cubic perovskite SrTiO3, substitutional Pb impurity at the Sr site (Pb_Sr), 1/8 substitution | PBE | lattice constant a 3.942 angstrom | doped-site bond distance d_avg, averaged over the 12 nearest neighbours 2.811 angstrom | atomic volume change ΔΩ/Ω0 0.287 %
orthorhombic In5AlSb6 in Pmm2, #25 | PBEsol | lattice constant a 4.567 angstrom | b-axis length 13.73 angstrom | lattice constant c 6.444 angstrom
B1 ScP, substitutional Zr impurity at the Sc site (Zr_Sc), 1/16 substitution | r2SCAN | lattice constant a 5.319 angstrom | doped-site bond distance d_avg, averaged over the 6 nearest neighbours 2.652 angstrom | atomic volume change ΔΩ/Ω0 -0.381 %
CaBrCl in P2/m | r2SCAN | lattice constant a 6.574 angstrom | b-axis length 4.259 angstrom | lattice constant c 6.659 angstrom | ρ 2.777 g/cm³ | average nearest-neighbor distance 2.795 angstrom | angle β between the conventional lattice vectors a and c 94.36 °